DFT results

| Formula | Symmetry | System | Functional | Result |
|---|---|---|---|---|
| In2Tl2Se3 | P21/c | (102)-oriented surface | r2SCAN+rVV10 | surface energy 0.50 J/m2 |
| Au2MoS4 | P21/m | - | r2SCAN+rVV10 | volume 20.6 Å³/atom |